DFT results

Compound & Space group & Theory & Result \\
\hline
orthorhombic Bi$_2$MgCaCs$_2$ & Ibam, #72 & r2SCAN+rVV10 & calculated density 5.06 g/cm^3; decomposition energy ΔE$_d$ (compound minus competing phases) 6 meV per atom; E$_{coh}$ per atom 2.56 eV per atom \\
monoclinic SnMn$_2$CaS$_6$ & C2/m, #12 & DFT-r2SCAN & formation energy from the elements -1.04 eV per atom \\
trigonal rubidium aluminum molybdate & P$\bar{3}$m1, #164 & DFT-r2SCAN & mean atomic volume 16.7 Å3/atom \\
orthorhombic LaRbF$_4$ & Pnma, #62 & DFT-HSE06 & formation energy from the elements -3.86 eV per atom \\